Simulation summary

LaAu$_4$ZnAl$_2$ intermetallic (R$\bar{3}$m), neutral vacant aluminum site, 32-atom cell, from the pure elements; optB88-vdW (remark: doubtful: it includes the strain energy of another functional's geometry); E$_{form}$: 1.37 eV
TaRu2Pt (P4/mmm), neutral Pt vacancy, 32-atom cell, from the pure elements; DFT-PBEsol; E$_{form}$: 4.14 eV
Ge3STe2 (P1), neutral Te vacancy (site 1 of 4), 48-atom cell, from the pure elements; SevenNet-0 (machine-learned potential); E$_{form}$: 0.87 eV
La$_2$ZnPtO$_6$ (lanthanum zinc platinum oxide) (R$\bar{3}$), neutral vacant lanthanum site, 30-atom cell, from the pure elements; DFT-PBEsol; E$_{form}$: 10.55 eV
HfZr$_2$S$_6$ (hafnium zirconium sulfide) (P$\bar{3}$m1), neutral zirconium on the hafnium site, 36-atom cell, from the pure elements; optB88-vdW (remark: doubtful: it includes the strain energy of another functional's geometry); E$_{form}$: -0.20 eV
Mg2Au3Ag4 (C2/m), neutral Mg interstitial, 36-atom cell, from the pure elements; r2SCAN+SOC (remark: doubtful: it includes the strain energy of another functional's geometry); E$_{form}$: 1.65 eV
Mg$_3$IrZn$_8$ intermetallic (Cm), neutral vacant zinc site (site 2 of 4), 36-atom cell, from the pure elements; DFT-PBEsol; E$_{form}$: 0.76 eV
TiNbCo$_4$Al$_2$ intermetallic (P$\bar{4}$m2), neutral vacant niobium site, 32-atom cell, from the pure elements; DFT-PBEsol (remark: doubtful); E$_{form}$: 1.16 eV
TiS$_2$ (titanium disulphide) (I4/m), neutral vacant sulfur site (site 2 of 2), 36-atom cell, S-rich; SevenNet-0+D3(BJ) (machine-learned potential); E$_{form}$: 1.93 eV
CaY$_2$Ag$_6$ intermetallic (P6/mmm), neutral hydrogen interstitial, 27-atom cell, from the pure elements; MACE-MPA-0 (machine-learned potential); E$_{form}$: -0.23 eV
MgPd$_2$Ga intermetallic (P4/mmm), neutral vacant magnesium site, 32-atom cell, from the pure elements; DFT-HSE06 (remark: doubtful: it includes the strain energy of another functional's geometry); E$_{form}$: 1.81 eV
RuRhAl$_{12}$ intermetallic (Amm2), neutral boron interstitial, 28-atom cell, from the pure elements; DFT-PBEsol; E$_{form}$: 1.21 eV
Hf2CuAs4 (P-4m2), neutral Cu vacancy, 28-atom cell, from the pure elements; DFT-HSE06 (remark: doubtful: it includes the strain energy of another functional's geometry); E$_{form}$: 0.62 eV
Hf3Ti2C2N3 (R-3m), neutral Ti-on-Hf antisite (next to 6 C), 40-atom cell, from the pure elements; SevenNet-l3i5 (machine-learned potential); E$_{form}$: 0.17 eV
Y$_2$PtAg intermetallic (P4/mmm), neutral silver on the platinum site, 32-atom cell, from the pure elements; N12 (remark: doubtful: it includes the strain energy of another functional's geometry); E$_{form}$: 1.65 eV
CdAl2SnO6 (R3), neutral Al vacancy (site 1 of 2), 40-atom cell, from the pure elements; mBEEF (remark: doubtful: it includes the strain energy of another functional's geometry); E$_{form}$: 11.68 eV
Hf$_2$IrAl$_3$ intermetallic (R$\bar{3}$m), neutral hafnium on the iridium site, 24-atom cell, from the pure elements; MACE-MPA-0 (machine-learned potential); E$_{form}$: 2.49 eV
TaWMo$_4$P$_6$ (tantalum tungsten molybdenum phosphide) (P1), neutral vacant phosphorus site (site 1 of 2), 36-atom cell, from the pure elements; DFT-r2SCAN; E$_{form}$: 3.35 eV
Hf$_2$RhAl$_3$ intermetallic (R$\bar{3}$m), neutral rhodium on the hafnium site, 24-atom cell, from the pure elements; DFT-PBEsol; E$_{form}$: -0.17 eV
YGe (yttrium germanide) (C2/c), neutral carbon interstitial, 32-atom cell, Ge-rich; SevenNet-0 (machine-learned potential); E$_{form}$: 1.95 eV
ZrTaIr$_6$ intermetallic (P4/mmm), neutral vacant iridium site (site 1 of 2), 32-atom cell, from the pure elements; DFT-PBEsol; E$_{form}$: 3.34 eV
SrNiCu$_2$ intermetallic (R3m), neutral vacant copper site (site 1 of 2), 32-atom cell, from the pure elements; BEEF-vdW (remark: doubtful: it includes the strain energy of another functional's geometry); E$_{form}$: 1.06 eV
YAg$_6$Al$_4$ intermetallic (P$\bar{6}$m2), neutral hydrogen interstitial, 33-atom cell, from the pure elements; DFT-r2SCAN; E$_{form}$: 0.48 eV
Au$_3$Ag$_5$In$_4$ intermetallic (P3m1), neutral indium on the silver site (next to 12 Ag), 48-atom cell, from the pure elements; SevenNet-0 (machine-learned potential); E$_{form}$: -0.52 eV
CuPt-ordered Ga2PAs (R3m), neutral Ga-on-As antisite, 28-atom cell, from the pure elements; PBEsol+D3(BJ); E$_{form}$: 2.23 eV
Ag$_5$In$_2$Sn intermetallic (Pmmm), neutral vacant silver site (site 3 of 4), 32-atom cell, from the pure elements; SevenNet-0 (machine-learned potential); E$_{form}$: 0.18 eV
spinel CdIn2Se4 (Fd-3m), neutral In-on-Cd antisite, 28-atom cell, from the pure elements; PET-OMat-S (machine-learned potential); E$_{form}$: 0.27 eV
Ta$_2$VW$_3$ intermetallic (P4/mmm), neutral oxygen interstitial, 24-atom cell, from the pure elements; DFT-HSE06 (remark: doubtful: it includes the strain energy of another functional's geometry); E$_{form}$: -0.87 eV
CaSO$_4$ (anhydrous calcium sulfate) (I4$_1$/a), neutral vacant calcium site, 24-atom cell, from the pure elements; MACE-MPA-0 (machine-learned potential); E$_{form}$: 9.88 eV
HgZn$_2$S$_3$ (mercury zinc sulfide) (R3), neutral vacant mercury site (site 1 of 2), 24-atom cell, from the pure elements; DFT-r2SCAN; E$_{form}$: 2.87 eV
CaSb3 (C2/m), neutral O interstitial, 32-atom cell, Sb-rich; DFT (LDA) (remark: doubtful: it includes the strain energy of another functional's geometry); E$_{form}$: -3.10 eV
CsBe$_2$I$_5$ (cesium beryllium iodide) (C2), neutral vacant cesium site, 32-atom cell, from the pure elements; PET-OMat-S (machine-learned potential); E$_{form}$: 3.24 eV